Computed values

HSE06 on r2SCAN+rVV10 geometries predicts that a free-standing (100) film of 6 cation layers cut from tetragonal (P42/nmc) HfO2 (indexed on a 3.6 × 3.6 × 5.2 Å cell, bare) (remark: not checked against measurements; the film left that phase as it relaxed, and what it became depends on the search) has a slab energy in excess of the bulk crystal divided by the total area of both surfaces of 1.151 J/m2, a total energy relative to the bulk m-phase (P21/c) of 595.2 meV per cation and a magnitude of the vacuum-level offset between the two faces of 0.00 eV.

B2GP-PLYP-D3(BJ)//ωB97X-D3(BJ) predicts that dissociative electron capture by gaseous SnBr2 to give SnBr + Br⁻ (remark: not checked against measurements) has a thermodynamic threshold energy at 0 K of 0.13 eV.

r2SCAN+rVV10 predicts that the reaction B-C + NH3 → B-NH2 + H-C of one molecule with one B-C bond in amorphous SiBCN with 8% H (modelled as Si28B24N54C8H10) (at one 1.55 Å bond picked as typical, with the attacked B bonded to 2 N and 1 C, and the leaving C to 2 B and 2 Si at angles of 99°, 111° and 118° to the bond, in the product) (remark: the glass is a bond-switching model) has a separation between the B under attack and the departing C of 2.64 Å, a B–N_mol distance at the attacked B of 1.41 Å, a separation of the migrating hydrogen from the molecule-derived nitrogen of 2.59 Å and a r(leaving C···transferred H) of 1.06 Å.

r2SCAN+rVV10 gives single Sb atom on free-standing monolayer 1H-WS2 with one S of the top layer substituted by O (transition state for permeation through the layer) a z (mid-plane of the sheet = 0) of -0.28 Å, a q_Bader(Sb) of 0.64 e, an atomic moment of antimony by Hirshfeld analysis of 0.05 Bohr magnetons, a total spin moment M_tot of 1 Bohr magnetons, a shortest Sb–S distance d_min of 2.35 Å and a shortest Sb–W distance d_min of 2.48 Å.

harmonic transition-state theory on RPBE//rev-vdW-DF2 gives the TiSi(210) surface reaction SiI2* → SiI* + I* (Si-terminated slab, cell edges b < c < a) a log10 of the reverse rate constant in s⁻¹ at 300 °C, per site at unit coverages of 12.8 and a log10 of the reaction probability per incident gas molecule at 300 °C of 0.0.

LAK on r2SCAN geometries gives F-43m SiGe containing 7.3×10²⁰ cm⁻³ of Sn_Si defects (3.12% of Si sites) (ordered alloy, neutral dopants in a periodic supercell, undoped r2SCAN lattice parameters, without SOC) (remark: not checked against measurements) a free carriers per dopant in the host bands of 0.00.

PBE0-D3(BJ) gives the gas-phase reaction SiCl3(NHtBu) → SiCl3 + NHtBu a length of the Si-N bond to the dissociating ligand before dissociation of 1.680 Å, a total bond order to the leaving ligand (Wiberg-Mayer analysis) of 0.92, a k_rel (relaxed force constant) of the bond undergoing dissociation of 483 N/m, a Bader charge of the leaving ligand in the reactant of -0.73 e and an electronic dissociation energy to unrelaxed fragments of 438 kJ/mol.

RPBE on rescaled r2SCAN geometries gives a freestanding (111) thin film (t = 0.54 nm) of RhSi (P213, No. 198) (8 atomic layers thick, inequivalent surfaces, Rh termination on top, cleaved 0.81 Å above the next Si plane, current in the [1-21] direction at 300 K) (remark: not checked against measurements) a G_ball/W (ΔEF = -0.2 eV) of 1.76 G₀/nm, a G_ball/W (ΔEF = -0.1 eV) of 2.29 G₀/nm, a G_ball/W (ΔEF = +0.1 eV) of 2.26 G₀/nm and a G_ball/W (ΔEF = +0.2 eV) of 1.76 G₀/nm.

HISS predicts that interstitial Cd in diamond cubic Si (Fd-3m) (net spin 1 μB at charge +1 and 0 μB at charge 0, in a metastable form at charge 0) (remark: one charge is never the lowest (negative U)) has a ΔQ in the one-dimensional configuration coordinate diagram (+1/0) of 0.24 amu^½ Å and a largest atom displacement on changing charge state, +1/0 of 0.01 Å.

harmonic transition-state theory on optB88-vdW//rev-vdW-DF2 gives Hf(NH)Br2* → Hf(HBr)NBr* on Hf/N-terminated HfN(100) (remark: the same calculation in rev-vdW-DF2 missed its lab check on barriers; the program warned about an electronic state; probably too high; only an estimate, as no saddle converged) a decadic logarithm of the forward rate coefficient in s⁻¹ at 200 °C of -19.0, a decadic logarithm of the forward rate coefficient in s⁻¹ at 300 °C of -13.2, a decadic logarithm of the forward rate coefficient in s⁻¹ at 400 °C of -9.1 and a log10 of the reverse rate constant in s⁻¹ at 300 °C of 11.0.

ωB97M-V//ωB97X-D3(BJ) gives gaseous Mo(SiH3O)(OH)Cl2 a GS spin multiplicity of 3.

rev-vdW-DF2 predicts that solid Cr(hfac)3 (molecular solid, P21/c, 4 f.u. per primitive cell) has a mean bond length ⟨d(Cr–O)⟩ of 1.952 Å, a minimum intermolecular F–C distance of 2.99 Å, a shortest intermolecular F···F distance of 2.75 Å, a minimum intermolecular F–H distance of 2.50 Å and a minimum intermolecular Cr–F distance of 3.97 Å.